formula & case & theory & remark & adsorption energy (negative if bound) [eV] \\
\hline
Si₂H₆ on bare C-type (bixbyite) In₂O₃(111) & coverage 0.56 per nm², intact & ωB97M-V//r²SCAN+rVV10 & not checked against measurements; at best metastable, as a reacted form is lower in r2SCAN+rVV10 & -0.74 \\